Simulation summary

We ran r2SCAN on an O atom (bonded to 2 Ga and 1 Zn; to 3 Ga without the defect; 3.90 Å from the defect) at an O vacancy holding one H (charge -1; as H on metal; the missing O was bonded to 3 Ga; nearest metals Ga at 1.4 Å, Zn at 2.0 Å, Ga at 2.3 Å, Zn at 3.0 Å and Ga at 3.2 Å) in amorphous phase of In-Ga-Zn-O with 1:2:1 cation stoichiometry (remark: not checked against measurements; a learned potential made the glass; metals trap two of the electrons, and in HSE06 such forms are almost never as stable as charge +1; without the cell's charged background, about 0.2 eV higher per unit of positive charge; with the core hole its sign may differ) and found that its O 1s binding energy shift in the initial-state approximation, relative to the O mean in the pristine film is -0.44 eV and its initial-state O 1s core-level binding energy shift relative to the same atom in the defect-free structure is -0.25 eV.
When a carbon interstitial (C_i) in cubic Sc2O3 is calculated with G₀W₀@r²SCAN + r²SCAN relaxation energies (remark: a lower state may be missing; an unsure finite-size correction; the host's gap may be too narrow; not converged with the cell's size; not checked against measurements), the (4+/2+) level relative to the valence band maximum is 2.63 eV.
We ran HSE06 on r²SCAN geometries on an O atom (bonded to 1 In and 2 Ga; 3.04 Å from the defect) at an O vacancy (charge 0; the missing O was bonded to 3 In and 1 Zn; nearest metals In at 1.4 Å, In at 2.0 Å, In at 2.7 Å, Zn at 2.7 Å and Ga at 3.1 Å) in a-InGaZnO4 obtained at a quenching rate of 3 K ps⁻¹ (remark: such values missed their lab check; a learned potential made the glass; it may ionize in a larger cell) and found that its ¹⁷O QCC (C_Q) is 5.93 MHz.
We ran a collision-limit estimate on ωB97M-V//PBE0-D3(BJ) on the gas-phase reaction Mo(NtBu)2Me2 → Mo(NtBu)2Me + Me (remark: not checked against measurements) and found that its common logarithm of an upper bound on the high-pressure-limit rate constant in s⁻¹ at 200 °C is -13.1, its common logarithm of an upper bound on the high-pressure-limit rate constant in s⁻¹ at 300 °C is -7.6 and its common logarithm of an upper bound on the high-pressure-limit rate constant in s⁻¹ at 400 °C is -3.7.
We ran scalar-relativistic CCSD(T) on an isolated system of one neutral helium atom and one neutral krypton atom (ΔE = E_pair − ΣE_atom, lowest electronic state identified) (remark: the same calculation in r2SCAN missed its lab check on noble gases' repulsion below 80 eV) and found that its interaction potential at an internuclear distance of 0.7 Å is 72.95 eV, its interaction potential at an internuclear distance of 0.8 Å is 48.77 eV, its interaction potential at an internuclear distance of 1 Å is 25.62 eV, its interaction potential at an internuclear distance of 1.1 Å is 18.94 eV, its interaction potential at an internuclear distance of 1.2 Å is 13.99 eV and its interaction potential at an internuclear distance of 1.3 Å is 10.29 eV.
We ran r²SCAN + T-matrix and Boltzmann transport on W on Al's site in zinc-blende AlP (space group F-43m) (charge +1, 2 unpaired electrons, no free-carrier scattering, 1e20 defects/cm³) (remark: this method missed its lab check on dopants that give free carriers; leaves out scattering by the defect's spin or reorientation) and found that its ⟨τph-def⁻¹⟩ at 1 THz (mass difference only) is 1.6 ns⁻¹, its ⟨τph-def⁻¹⟩ at 1.5 THz (mass difference only) is 18 ns⁻¹, its ⟨τph-def⁻¹⟩ at 2 THz (mass difference only) is 260 ns⁻¹, its ⟨τph-def⁻¹⟩ at 3 THz (mass difference only) is 110 ns⁻¹, its ⟨τph-def⁻¹⟩ at 4 THz (mass difference only) is 67 ns⁻¹ and its ⟨τph-def⁻¹⟩ at 6 THz (mass difference only) is 67 ns⁻¹.
We ran ωB97X-D3(BJ) on the reactant complex of the gas-phase ligand exchange Ru(EtCp)(dmpd) + AlH3 → RuH(dmpd) + AlH2(EtCp) (singlet; dmpd: 2,4-dimethylpentadienyl) and found that its Al-C internuclear distance for the bond formed in going from reactants to products is 2.84 Å and its Mayer bond order of the Al–C bond formed in the reaction is 0.09.
When H2O(ads) → OH(ads) + H(ads) on Al-terminated Al3Ta(110) is calculated with harmonic transition-state theory on r²SCAN+rVV10//rev-vdW-DF2 (remark: the same calculation in rev-vdW-DF2 missed its lab check on barriers), the lg(k_fwd/s⁻¹) at 200 °C is 8.0, the lg(k_fwd/s⁻¹) at 300 °C is 8.7, the lg(k_fwd/s⁻¹) at 400 °C is 9.3, the 300 °C reverse rate constant per site at unit coverages, log10(k/s⁻¹) is 1.4 and the log10 of the probability of reaction per surface impingement from the gas at 300 °C is -1.2.
When the reaction Si-O + H2O → Si-OH + H-O of one molecule with one Si-O bond in carbon-doped oxide (SiCOH) with one CH3 for every three Si (amorphous Si30C10O55H30 model) (on average for 3 bonds taken as representative) is calculated with PBE0-D3(BJ) on r²SCAN+rVV10 geometries (remark: barely checked against measurements; the glass is a bond-switching model; probably about 0.2 eV too low, to judge by coupled cluster on molecules; at some sites a higher saddle may lie on the way), the TS energy (relative to the isolated molecule and bare glass) is 1.50 eV and the reaction barrier measured from the molecule's most stable state beside the bond is 1.84 eV.
When MgNi6Si6 (space group P6/mmm) (r2SCAN structure) is calculated with r²SCAN + Boltzmann transport with a constant mean free path (remark: this method missed its lab check; so anisotropic that a polycrystal's value can lie far from the mean), the apparent carrier conc. n_Hall at 295 K (from magnitude of avg. RH) is 2.50 ×10²² cm⁻³ and the ratio of Hall mobility to mean free path (in nm) at 295 K is 1.69 cm² V⁻¹ s⁻¹.
When the reaction [C2H5O]* + Ru(EtCp)2 → EtCp* + [C2H5O]Ru(EtCp) (Ru(EtCp)2 = bis(ethylcyclopentadienyl)ruthenium) at a full inhibitor layer of ethanol (bound by EtOH + OH* → C2H5O* + H2O; 5.9 per nm²), less one molecule per cell, on amorphous HfO2 with 6.7 OH/nm² (1.19 nm² slab cell, gas phase at 10 Pa) is calculated with transition-state theory on rev-vdW-DF2//r²SCAN+rVV10 (remark: not checked against measurements; from a constrained structure, not a true saddle; one patch of a glass that a learned potential made; the final products' energy is unknown; with estimated vibrations), the common logarithm of the net per-site reaction rate in s⁻¹ at 150 °C, competition from other reactions ignored is -58.9, the common logarithm of the net per-site reaction rate in s⁻¹ at 250 °C, competition from other reactions ignored is -48.0 and the common logarithm of the net per-site reaction rate in s⁻¹ at 350 °C, competition from other reactions ignored is -40.6.
We ran RPBE ΔSCF on r²SCAN+rVV10 geometries on a surface Ti atom (bonded to 5 N, and to S of the adsorbate; 0.1 Å below the adsorbate-free surface's top heavy atom) beside intact adsorbed EtSH on clean (100)-oriented TiN surface (areal coverage of 0.86 per square nanometer) (remark: its lab check passed, but had no case like this) and found that its XPS chemical shift of Ti 2p3/2 from the substrate component is 0.05 eV.
We ran PBEsol on 6-atom antimony cluster on the (0001) surface of titanium (most stable configuration found, no reaction with the surface) (remark: the same calculation in r2SCAN+rVV10 missed its lab check; a larger cell may hold a lower, longer shape; the program warned about an electronic state; the slab's magnetism may be an artefact) and found that its Eb/n relative to isolated adatoms (positive = attractive) is -0.05 eV, its detachment energy of one atom to an isolated adatom is -0.12 eV, its energy released per atom on forming the adsorbed cluster from free gas-phase atoms (positive if exothermic) is 4.79 eV, its dissociation energy into adsorbed 4-atom and 2-atom clusters is -0.12 eV and its dissociation energy into adsorbed 3-atom and 3-atom clusters is -0.26 eV.
We ran HSE06 on r²SCAN+rVV10 geometries on wurtzite-structure GaN containing 12.5 at.% magnesium and 12.5 at.% zirconium relative to total cations (0 GPa, Ga36Mg6Zr6N48 quasirandom supercell, single configuration) (remark: this method missed its lab check) and found that its calculated energy band gap (counting any defect levels) is 2.88 eV.
We ran a collision-limit estimate on ωB97M(2)//PBE0-D3(BJ) on the gas-phase reaction SeH(vinyl) → SeH + vinyl (remark: not checked against measurements) and found that its common logarithm of an upper bound on the high-pressure-limit rate constant in s⁻¹ at 200 °C is -16.5, its common logarithm of an upper bound on the high-pressure-limit rate constant in s⁻¹ at 300 °C is -10.5 and its common logarithm of an upper bound on the high-pressure-limit rate constant in s⁻¹ at 400 °C is -6.3.
When the gas-phase reaction MoOF4 + Si(OH)(OSiH3)3 → MoO(OSi(OSiH3)3)F3 + HF (second reactant: a molecular model of a lone silanol; surface modeled: silica) is calculated with PBE0-D3(BJ)//ωB97X-D3(BJ) (remark: not checked against measurements; the new group bends back onto the metal, which a surface may not allow), the reaction enthalpy ΔHr (298 K) is -12.5 kJ mol⁻¹.
When substitutional Si on the Mo site in the Mo(110)/amorphous SiO2/Mo(110) stack with 1.8 extra O atoms per nm² (electrode termination layer at interface 1, bonded to 6 Mo and 2 O atoms, sheet density 8.9×10¹³/cm²) is calculated with LAK (remark: one site in one model; includes another atom's leaving its site), the charge state of the Si atom by Bader charge partitioning is -0.69 e.
When the reaction Hf(NEtMe)4 → Hf(NEtMe)3* + NEtMe* (Hf(NEtMe)4 = tetrakis(ethylmethylamido)hafnium) at a full inhibitor layer of butanethiol (bound by BuSH → C4H9S* + ½ H2; 5.7 per nm²), less one molecule per cell, on pristine Ru(0001) (1.57 nm² slab cell, gas phase at 10 Pa) is calculated with transition-state theory on optB88-vdW//r²SCAN+rVV10 (remark: not checked against measurements; from a constrained structure, not a true saddle; the final products' energy is unknown; with estimated vibrations), the common logarithm of the net per-site reaction rate in s⁻¹ at 150 °C, competition from other reactions ignored is -56.1, the common logarithm of the net per-site reaction rate in s⁻¹ at 250 °C, competition from other reactions ignored is -46.7 and the common logarithm of the net per-site reaction rate in s⁻¹ at 350 °C, competition from other reactions ignored is -40.3.
When the gas-phase ion-pair formation e⁻ + LaCl2(NMe2) → LaCl(NMe2)⁺ + Cl⁻ + e⁻ is calculated with CCSD(T)//ωB97X-D3(BJ) (remark: not checked against measurements), the thermochemical threshold at 0 K is 6.93 eV.
When ZnEt2 adsorbed on fluorinated α-Al2O3(0001), with 15.3 bridging F per nm² (intact molecule, surface coverage 0.73 nm^-2) is calculated with ωB97M-V//r²SCAN+rVV10 (remark: not checked against measurements), the adsorbate binding energy Eb (more negative = stronger binding) is -0.43 eV.
We ran r²SCAN+rVV10//rev-vdW-DF2 on the decomposition of surface-bound SiHF to surface-bound SiH and fluorine adatom on Mo(111) (remark: the same calculation in rev-vdW-DF2 missed its lab check) and found that its Ea from the adsorbed reactant is 0.26 eV.
We ran HSE06 on r²SCAN geometries on the γ-line for a rigid shift of 1/6[11-2] on the (111) plane of SiC (space group F-43m, #216) (glide-type plane, not shuffle) (remark: not checked against measurements; the cell has little or no gap) and found that its unstable SFE with out-of-plane relaxation only is 3145 mJ/m² and its γ-surface energy at the full slip vector, atoms relaxed only perpendicular to the slip plane is 6.3 mJ/m².
We ran LDA on a 5-layer stack of WSe2 in AbA CaC BcB CbC BaB stacking (sites lettered from the bottom, anions in capitals) (remark: not checked against measurements) and found that its lattice constant a (taken from the isolated layer and kept fixed) is 3.252 Å, its out-of-plane potential difference (top minus bottom, in vacuum) is 65.5 mV and its 2D sheet polarization normal to the plane (positive toward the top) is 0.580 pC/m.
We ran B2GP-PLYP-D3(BJ)//ωB97X-D3(BJ) on the gas-phase dissociative ionization e⁻ + MoCl3I → MoCl2I + Cl⁺ + 2 e⁻ (remark: not checked against measurements) and found that its thermochemical threshold at 0 K is 16.47 eV.